With rVV10, we obtain for Ge3 S4 Sn1 (space group Pm) (remark: without LO-TO splitting) a highest zone-center phonon frequency of 301 cm⁻¹.